DFT results

When gaseous PtF4 is calculated with ωB97M-V//PBE0-D3(BJ) (remark: spin-orbit coupling is treated only roughly), the E_BS(M_S = 0) − E(S = 1) is 26.3 kJ mol⁻¹.
When gaseous VI3 is calculated with r²SCAN-D4//PBE0-D3(BJ), the E_BS(M_S = 0) − E(S = 1) is 39.2 kJ mol⁻¹.
When gaseous Ni(MeCp)2 is calculated with ωB97M(2)//PBE0-D3(BJ), the E_BS(M_S = 0) − E(S = 1) is 23.8 kJ mol⁻¹.
When gaseous NiCl2(NHMe2) is calculated with r²SCAN-D4//PBE0-D3(BJ), the E_BS(M_S = 0) − E(S = 1) is 38.4 kJ mol⁻¹.
When gaseous Ni(hfac)2 (hfac: hexafluoroacetylacetonato) is calculated with r²SCAN-D4//PBE0-D3(BJ) (remark: a ground state's spin is unsure), the E_BS(M_S = 0) − E(S = 1) is -15.6 kJ mol⁻¹.
We ran ωB97M-V//PBE0-D3(BJ) on gaseous NiCl2(py) (py: pyridine) and found that its E_BS(M_S = 0) − E(S = 1) is 51.4 kJ mol⁻¹.
When gaseous [MoEt5]2 is calculated with r²SCAN-D4//PBE0-D3(BJ) (remark: a ground state's spin is unsure), the E_BS(M_S = 0) − E(S = 1) is -0.2 kJ mol⁻¹.
We ran r²SCAN-D4//PBE0-D3(BJ) on gaseous Mo(OH)4 and found that its E_BS(M_S = 0) − E(S = 1) is 30.9 kJ mol⁻¹.
When gaseous ZrH2 is calculated with r²SCAN-D4//PBE0-D3(BJ) (remark: a ground state's spin is unsure), the E_BS(M_S = 0) − E(S = 1) is 14.9 kJ mol⁻¹.
When gaseous WCl4 is calculated with PBE0-D3(BJ), the E_BS(M_S = 0) − E(S = 1) is 31.6 kJ mol⁻¹.
We ran r²SCAN-D4//PBE0-D3(BJ) on gaseous NiCp2 and found that its E_BS(M_S = 0) − E(S = 1) is 33.7 kJ mol⁻¹.
When gaseous IrHCl2 is calculated with ωB97M(2)//PBE0-D3(BJ), the E_BS(M_S = 0) − E(S = 1) is 19.9 kJ mol⁻¹.
We ran PBE0-D3(BJ) on gaseous [V(SMe)4]2 (remark: a ground state's spin is unsure) and found that its E_BS(M_S = 0) − E(S = 1) is 0.9 kJ mol⁻¹.
When gaseous MoOI2 is calculated with PBE0-D3(BJ), the energy of the broken-symmetry singlet relative to the triplet is 26.9 kJ/mol.